Computed values

[r2SCAN+rVV10] polar orthorhombic Hf₀.₂₅Zr₀.₇₅O₂ (space group 29) with cation-site Al at 12.5% and compensating O vacancies on 3.12% of the O sublattice, zero external stress, single Zr₂₁Hf₇Al₄O₆₂ SQS cell, concerted ferroelectric switching via tetragonal geometry (remark: not checked against measurements; a more distorted form of the stress-free polar phase is lower; the tetragonal structure is distorted; the reversed state isn't stable): activation energy to reach the tetragonal phase = 11.0 meV per formula unit